First-principles data

We ran PBEsol ΔSCF on r2SCAN+rVV10 geometries on a Cr atom (bonded to 6 C) of intact adsorbed Cr(CO)6 on bare Pnma-NiSi(010) (shortest cell edge along b) (0.89 nm⁻² coverage) (remark: its lab check passed, but had no case like this; the thin slab distorts; the surface is metastable, as it has a lower form; its calibration, in a metal, may not carry over; at best metastable, as a reacted form is lower; less sure for a transition metal in a compound) and found that its Cr 2p3/2 binding energy (referenced to the Fermi level, calibrated to one measured line) is 574.46 eV.